Q: What does r2SCAN give for a (10-13) slab of Sc2Zr3N4 [P-3m1]?
A: The work function is 2.74 eV.